First-principles data

## a-InGaZnO (In:Ga:Zn = 1:1:2), O atom (of a hydroxyl; neighbours Ga at 1.85 Å (which has 4 O), Zn at 1.97 Å (4 O); H at 0.996 Å; 1.0 Å from the defect) at interstitial H (charge -1; as a hydroxyl; nearest metals Ga at 2.3 Å, Zn at 2.5 Å, Ga at 2.5 Å, Ga at 2.8 Å and Zn at 3.0 Å)
r²SCAN results
remark: not checked against measurements; a learned potential made the glass; metals trap two of the electrons, and in HSE06 such forms are almost never as stable as charge +1; includes a lasting rearrangement of the glass; without the cell's charged background, about 0.2 eV higher per unit of positive charge; with the core hole its sign may differ
ΔE<sub>B</sub>(O 1s, initial state) with respect to the pristine-film O average: 0.40 eV
ΔE<sub>B</sub>(O 1s, initial state) with respect to the same site in the defect-free cell: -0.16 eV

## gas-phase dissociation Nb(NMe2)3⁺ → Nb(NMe2)2 + NMe2⁺ (rearranged)
ωB97M-V//ωB97X-D3(BJ) results
remark: not checked against measurements
E<sub>diss</sub> at 0 K: 4.03 eV

## low quartz (SiO<sub>2</sub>), As<sub>Si</sub>–Al<sub>Si</sub> complex, net spin 1 μB at charge -1 and 0 μB at charge -2
HISS results
remark: one charge is never the lowest (negative U); the pair isn't bound at some charges; such values missed their lab check
emission bandwidth at 0 K for hole capture by a center of charge -2: 0.69 eV

## layer of atomically adsorbed F on the TiSi(210) face terminated by both Si and Ti, axes b < c < a, 10.3 F atoms/nm²
RPBE on rescaled rev-vdW-DF2 geometries results
remark: the same calculation in rev-vdW-DF2 missed its lab check on pure metals; metastable, as a structure with a displaced host atom lies lower
average adsorption energy per F atom relative to HF(g) − ½ H<sub>2</sub>(g), negative if exothermic: -0.76 eV

## near-interface Si dangling bond backed by three O, SiO<sub>2</sub> on Si(110), 4.3 Å into the amorphous SiO2 from interface 2, total charge 0, reaction: Si-H + HCl → Si-Cl + H2
r2SCAN+rVV10 + transition-state theory with a kT/h prefactor results
remark: one path at one site in one model; the reactants have a lower arrangement; not checked against measurements
decadic logarithm of the forward rate constant in 1/s, corrected for zero-point energy, at 125 °C: 1.2
decadic logarithm of the forward rate constant in 1/s, corrected for zero-point energy, at 400 °C: 6.2

## H_i at the Si<sub>3</sub>N<sub>4</sub>/GaN interface for both polarities of GaN, 5.0 Å into the amorphous Si3N4 from interface 1, the Ga face, (0001), of GaN against Si3N4, bonded to 1 N at charge +1, bonded to 1 Si at charge -1
HSE results
remark: one site in one model; one charge is only metastable; its depth differs with its charge; this method missed its lab check
(+1/0) charge transition level above the VBM of GaN: 4.68 eV
E<sub>C</sub> − E<sub>t</sub> (+1/0, GaN): -1.47 eV
+1/0 CTL referenced to the VBM of amorphous Si<sub>3</sub>N<sub>4</sub>: 4.30 eV
trap level (+1/0) below E<sub>C</sub> of a-Si<sub>3</sub>N<sub>4</sub>: 0.15 eV

## AlN, Na<sub>Al</sub>, net spin 1 μB at charge -1 and 0 μB at charge -2
HISS results
remark: from an extrapolated curve; such barriers missed their lab check, and real ones can be far lower
classical h⁺ capture barrier (CCD curve crossing, q<sub>initial</sub> = -2): 0.70 eV

## parallel bilayer of H-WTe2 on ZrS2 in AbC AbA stacking, sites lettered from the bottom, anions in capitals, strained to a common lattice
rev-vdW-DF2 results
remark: not checked against measurements; rough, as the gap is nearly or fully closed; a negative gap means that bands overlap
calculated band gap E<sub>g</sub>: -0.02 eV